DFT results

We ran DFT-r2SCAN on Mn occupying an interfacial Si site in the coincidence-matched Si-terminated CoSi2(111)/N-terminated WC-type TaN(0001) heterostructure (0.86 nm² of interface per solute atom, surface cell ratio 7:12, relative rotation 10.9°, residual TaN strain -2.2% / -2.2%) (remark: not checked against measurements; an idealized interface, with no sites tried inside the TaN; a lower structure may exist; the clean interface may be only metastable; the conductor would break within itself first; the fracture surfaces are metastable) and found that its substitutional-solute segregation energy to the CoSi2 fracture surface from bulk CoSi2 (negative for favorable segregation) is -0.72 eV.